Simulation summary

orthorhombic TaGaF5 (Immm) | rev-vdW-DF2 | density of states within about 0.2 eV of the Fermi level 0.668 states/eV per atom
AlNbZr2H6 (Amm2), at 1.5 GPa | PBE | density of states within about 0.2 eV of the Fermi level 0.301 states/eV per atom
orthorhombic ZrPtSi4 (Amm2) | PBEsol | density of states within about 0.2 eV of the Fermi level 0.469 states/eV per atom
tetragonal Pb2Ir2O5 (P4/mmm) | PBEsol | density of states within about 0.2 eV of the Fermi level 0.605 states/eV per atom | spin polarisation near the Fermi level -18.72 % | largest spin moment on one atom 0.507 μB
rhombohedral FePdNi2 (R3m), under uniaxial strain of -2% in the [0001] direction | PBEsol | density of states within about 0.2 eV of the Fermi level 1.213 states/eV per atom | mean Fermi velocity 2.603 10⁵ m/s | spin polarisation near the Fermi level -67.58 % | largest spin moment on one atom 2.684 μB | energy relative to the unstrained cell 5.031 meV/atom | uniaxial stress, positive in tension -6.537 GPa
monoclinic LaZr3Si4 (Pm), (001) biaxial strain, ε = -1.5% | r2SCAN | density of states within about 0.2 eV of the Fermi level 0.417 states/eV per atom | energy relative to the unstrained cell 5.507 meV/atom | mean in-plane stress, positive in tension -3.032 GPa
monoclinic FeReS4 (P2/m) | PBE | density of states within about 0.2 eV of the Fermi level 0.315 states/eV per atom
monoclinic ordered PtNiGe0.5Si1.5 (Pm) | LDA | density of states within about 0.2 eV of the Fermi level 0.340 states/eV per atom